When rhombohedral CsH2PtRb in #160 is calculated with r2SCAN, the V/N is 30.4 A^3/atom.